Calculated properties

| crystal | symmetry | system | theory | result |
|---|---|---|---|---|
| Pb$_{2}$Y$_{2}$O$_{7}$ | Fd$\bar{3}$m, cubic | (100) face | r²SCAN | ionization energy 4.2 eV |
| SrMg$_{3}$Rh$_{2}$ | P6/mmm, hexagonal | - | r²SCAN | energy of formation -0.3 eV/atom |